Computed values

Compound & Space group & Method & Bulk modulus [GPa] \\
\hline
Cs$_2$Be$_7$FeHf$_8$Te$_8$ & P1 & r2SCAN+rVV10 & 43 \\